Within DFT-r2SCAN, interstitial C in zinc-blende GeSi in F-43m (ordered model, charge +1, 1 unpaired electron) is found to have a C-Si bond length (2 nearest Si atoms) of 1.84 Å, a radial force constant k$_{r}$ between C and each of its 2 nearest Si neighbours of 13.8 eV/Å², a d(C–Ge) to the closest Ge atom of 1.88 Å and a k$_{stretch}$(C–Ge) for the nearest Ge of 16.4 eV/Å².